Computed values

Q: What does one-shot HSE06 on r²SCAN+rVV10 orbitals and geometries give for a free-standing (101) film of 6 cation layers cut from tetragonal (P42/nmc) ZrO2 (indexed on a 3.6 × 3.6 × 5.2 Å cell, 1×2 cell, bare, doped with 2 Al for Zr and 1 O vacancy per 91 Å² cell, dopants in the outermost cation layer) (remark: not checked against measurements)?
A: The solution energy (taking up corundum and giving off monoclinic ZrO2) is 0.441 eV per Al.

Task: estimate the PBEsol on r²SCAN+rVV10 geometries result for an unsupported 6-cation-layer (111) slab cleaved from ferroelectric o-HfO$_{2}$ (Pca21) (polar axis c, with 1 × (OH⁻ added on the positive face and H⁺ added on the negative face), doped with 2 Al for Hf and 1 O vacancy per 45 Å² cell, dopants in the outermost cation layer at the polarization's positive face) (remark: not checked against measurements; includes a lasting rearrangement of the host).
Answer: solution energy (taking up corundum and giving off monoclinic HfO2) 0.448 eV per Al